Calculated properties

reaction CH3CH2I* → C2H5* + I* on Ru(0001) precovered with 2.9 TMM per nm², 1.02 nm² cell, tmm: trimethylenemethane / optB88-vdW//rev-vdW-DF2 (remark: the same calculation in rev-vdW-DF2 missed its lab check on clean surfaces' barriers; it binds differently on the clean surface) / transition-state destabilization relative to the clean surface, both energies referenced to the gas (positive = less stable): 1.95 eV
gas-phase formation of GeH4 and AlH2Cl from GeH3Cl and AlH3 via ligand exchange / ωB97M-V//ωB97X-D3(BJ) (remark: not checked against measurements) / H(TS) − H(separated reactants) at 298 K on the singlet (S = 0) surface: -3.5 kJ mol⁻¹
free-standing ZrO2 slab (parent phase: polar orthorhombic Pca21, orientation: (001), cation layers: 6), c as the polar axis, per 1×2 cell of area 53 Å²: 1 Ca replacing Zr in the innermost layers, 1 O missing, negative surface decorated with 2 H⁺ and positive surface with as many OH⁻ / one-shot HSE06 on r2SCAN+rVV10 orbitals and geometries (remark: not checked against measurements; sensitive to the arrangement of H; the k-mesh can miss a band edge) / IP of the P+ surface: 7.33 eV / IE of the P⁻ face: 7.69 eV / electron affinity (positive polarization face): 2.16 eV / P− surface electron affinity: 2.53 eV / calculated band-gap energy (counting any surface states): 5.2 eV
vitreous La2Si2O7, one H2O molecule, min.-energy site, 1 cell, d(center–nearest atom) = 2.52 Å in pristine glass, min. contact d(H···O) = 1.66 Å / PBE0-D3(BJ) on r2SCAN+rVV10 geometries (remark: not checked against measurements; a learned potential made the glass; for the intact gas, which may also react with the glass) / ΔE_sol (free gas → dissolved state, negative if exothermic): -1.07 eV
amorphous HfO2 film on amorphous In2O3, O atom (bonded to 1 O at 1.42 Å and 2 In at 2.20 to 2.22 Å; 3.6 Å from the defect's centre; 3.1 Å into the amorphous In2O3 from the interface) at an In vacancy with added 3 H (charge +6; 3.0 Å into the amorphous In2O3 from the interface) in a stack / r2SCAN ΔSCF on HSE06 geometries (remark: atoms' shifts narrowly missed their lab check; one small model of the interface; includes a wider rearrangement of the stack; an unsure alignment) / O 1s BE shift vs. the same atom without the defect: 3.52 eV
α-Al2O3, C substitutional on O complexed with a Si substitutional on Al (C_O–Si_Al), ground-state configuration in each charge state / hybrid DFT (HSE06) (remark: not checked against measurements) / lowest eigenvalue of the elastic dipole tensor in charge state -1, with the Fermi level at the VBM (positive for lattice expansion): 1.3 eV / elastic dipole P_mid (intermediate eigenvalue, positive for outward expansion of the crystal), charge -1, EF = VBM: 9.5 eV / maximum eigenvalue of the elastic dipole tensor Pij for q = -1 and EF = E_VBM (positive = expansive): 13.3 eV
cubic In2O3, N substitutional on O complexed with a Zn substitutional on In (N_O–Zn_In), charge -1, spin 1/2, on the In site with 6 O at a mean 2.19 Å, about C1 symmetry, nucleus: N with 3 In at 2.11 to 2.16 Å, part of the defect and with the most spin / r2SCAN on HSE06 geometries / quadrupolar coupling constant CQ for nitrogen-14: 4.70 MHz / site spin magnetisation (Voronoi-cell integration): 0.871 electrons
baddeleyite-type HfO2, Sn substitutional on Hf complexed with a Cu interstitial defect (Sn_Hf–Cu_i), q = 0, S = 1/2, approximately C1 symmetry / PBEsol on HSE06 geometries (remark: this charge is never the stable one) / net unpaired spin on all copper atoms combined: 0.10 electrons / net unpaired spin on all hafnium atoms combined: 0.08 electrons / net unpaired spin on all oxygen atoms combined: 0.52 electrons / net unpaired spin on all tin atoms combined: 0.30 electrons
amorphous In-Ga-Zn oxide (In:Ga:Zn = 5:1:6), O atom (bonded to 2 In and 2 Zn; 2.58 Å from the defect) at interstitial H (charge -1; as H on metal; nearest metals Zn at 1.6 Å, Zn at 1.9 Å, In at 2.0 Å, Zn at 2.2 Å and In at 3.4 Å) / HSE06 on r2SCAN geometries (remark: such values missed their lab check; a learned potential made the glass; usually not the lowest form at this charge) / ¹⁷O quadrupole coupling constant (C_Q): 2.39 MHz
CH3CH2CH2* dissociating to CH3CHCH2* + H* on Al/Cu-terminated θ-CuAl2(101) / rev-vdW-DF2 (remark: this method missed its lab check) / Ea from the adsorbed reactant: 1.22 eV
bare RuAl(110), ordered monolayer of the thiol C11H24S (R-SH → RS* + ½ H2, R = undecyl) / r2SCAN+rVV10 on rev-vdW-DF2 geometries (remark: not checked against measurements; r2SCAN+rVV10's magnetism here may be an artefact; a small difference, which magnifies errors) / energy change per molecule added on taking the packing density from 3.19 to 3.99 per nm² (negative if energy is released): -3.4 eV / energy change per molecule added on taking the packing density from 3.99 to 5.32 per nm² (negative if energy is released): -2.4 eV
SiF4 on a Ge(100)-(2×1) slab whose dimers each hold one OH and one H, with all OH on the same side of the row, adsorbed as the whole molecule, 0.78 per square nanometre / RPBE-D3//r2SCAN+rVV10 (remark: not checked against measurements) / binding energy to the surface (negative if bound): -0.31 eV
amorphous oxide of In and Zn in the atomic ratio 1:5, O atom (bonded to 1 In and 3 Zn; 2.93 Å from the defect) at an O vacancy holding one H (charge +1; as H on metal; the missing O was bonded to 2 In and 2 Zn; nearest metals Zn at 2.0 Å, In at 2.2 Å, Zn at 2.3 Å, In at 2.4 Å and In at 2.8 Å) / HSE06 on r2SCAN geometries (remark: such values missed their lab check; a learned potential made the glass) / ¹⁷O quadrupole coupling constant (C_Q): -1.97 MHz
vapor-phase oxidative addition (OA) step PtCl2(CO) + PH3 → PtH(PH2)Cl2(CO) / transition-state theory with Eckart tunneling on r2SCAN-D4//ωB97X-D3(BJ) (remark: the same calculation in ωB97M-V missed its lab check on rates; in ωB97M-V at 300 °C it's limited by collisions, so only an upper bound; overstated, as the saddle lies below the reactants; may be far slower at low pressure; the pair may be trapped as a complex) / log₁₀ of the rate coefficient in cm³ molecule⁻¹ s⁻¹ at 100 °C in the high-pressure limit: -9.4 / log₁₀ of the rate coefficient in cm³ molecule⁻¹ s⁻¹ at 200 °C in the high-pressure limit: -9.3 / log₁₀ of the rate coefficient in cm³ molecule⁻¹ s⁻¹ at 300 °C in the high-pressure limit: -9.3 / log₁₀ of the rate coefficient in cm³ molecule⁻¹ s⁻¹ at 400 °C in the high-pressure limit: -9.3
the reaction Si2Cl6* → SiCl2SiCl3* + Cl* on Si-terminated Mo3Si(110) precovered with 3.0 PF3 per nm², 1.35 nm² cell / harmonic transition-state theory on r2SCAN+rVV10//rev-vdW-DF2 (remark: the same calculation in rev-vdW-DF2 missed its lab check on clean surfaces' barriers; the layer rearranges into a higher form than its reference, and a lower one may exist; any barrier to entering the layer is left out; may be too fast, as any rise to the separated fragments isn't counted) / decadic logarithm of the reactive sticking coefficient at 300 °C in the absence of blocking by the layer: -4.1
molybdenite (MoS2) (space group P63/mmc), F substitutional on S complexed with an O substitutional on S (F_S–O_S), 2H polytype, at the measured lattice, charge 0, Cs symmetry, local vibrational mode: the 2nd highest of 4 / RPBE / harmonic vibrational frequency: 493 cm-1
C1 Mo1 (space group P-6m2), Ir substitutional on C (Ir_C), element-rich limits at μi = μi(pure element) or where a vacancy formation energy reaches zero, other compounds neglected / RPBE on r2SCAN geometries (remark: not checked against measurements; may not be converged with the cell's size) / dissolution energy of Ir from bulk Ir (Mo-rich): 6.19 eV / dissolution energy of Ir from bulk Ir (C-rich): 6.56 eV
HF-mediated Si–O bond scission in aqueous Si(OH)3-OGa(OH)2(H2O) (a molecular model of gallium silicate), 3 extra explicit H2O, [etchant] = 1 M, associative pathway / ωB97M-V/SMD//B3LYP-D4 (remark: this method missed its lab check; the metal has fewer neighbors than in many solids, so may react far more easily than its film; the metal may hold too few waters; forms with a further bridge, which can be much lower, were left out) / Gibbs free energy barrier at 25 °C (largest rise from the reactants or any preceding minimum): 54.7 kJ mol⁻¹ / log10 of the pseudo-first-order Eyring rate constant per bond in s⁻¹ at 25 °C and 1 mol/L etchant: 3.2
amorphous oxide of In and Zn in the atomic ratio 5:1, In atom (bonded to 5 O at 2.06 to 2.30 Å) (the lower in coupling of 2 such), non-defective cell, melt-quench realization 5 / LAK on r2SCAN geometries (remark: such values missed their lab check, which had only other elements; a learned potential made the glass) / ¹¹⁵In C_Q: -229 MHz
gas-phase dissociation AlMe(NMe2)2 → Al(NMe2)2 + CH3 / CCSD(T)//ωB97X-D3(BJ) (remark: not checked against measurements) / BDE at 0 K: 3.60 eV
Al1 Sc1 (space group Pm-3m), Cd diffusion by exchange with a vacancy, Al-site species + V_Al pair, chemical-potential range cut off by elemental precipitation or spontaneous vacancies, stability against other compounds not imposed / DFT (r2SCAN) (remark: this method missed its lab check; the whole cell distorts, so it may depend on the cell's size; an upper bound; diffusion in real samples may be far faster) / diffusion activation energy at the equilibrium vacancy concentration under Sc-rich conditions: 3.23 eV / diffusion activation energy at the equilibrium vacancy concentration under Al-rich conditions: 4.21 eV
O-site C near the a-SiO2/a-InGaZnO4 interface, a-InGaZnO4 side of interface 1, d = 1.7 Å / TASK (remark: one site in one model; one charge is only metastable; the glass itself may hold the carrier; includes a wider rearrangement of the stack; an unsure charge correction; its depth differs with its charge; the same calculation in HSE06 missed its lab check) / thermodynamic charge-state transition energy (+6/+5) measured from the valence band top of amorphous InGaZnO4: 2.82 eV
C (space group Fd-3m), Pd on C's site, net spin 0 μB at charge +2 and 1 μB at charge +1 / DD-r2SCAN + one-dimensional multiphonon theory with HSE06 coupling (remark: other routes probably dominate; such values missed their lab check badly, and real capture can be far faster) / hole capture cross section by direct multiphonon emission at 300 K for the defect in charge state +1: 1.1e-24 cm²
amorphous SiO2 with 4.1 OH per nm², gain peak (mostly the antisymmetric C-H stretch of CH3 bonded to C) in the infrared difference spectrum (after less before, reacting groups only, field normal to the surface, 20 cm-1 line width) of the step O-H* + (O)2Hf(NEtMe)2* → (O)3Hf(NEtMe)* + HNEtMe (earlier: Hf(NEtMe)4 binds at O-H and loses NEtMe as HNEtMe, then the grafted group loses NEtMe as HNEtMe to another O-H), 1.5 nm² cell / r2SCAN+rVV10 (remark: such values missed their lab check in r2SCAN+rVV10; one small patch, and a learned potential made the glass; the product may have lower forms) / harmonic frequency: 3102 cm-1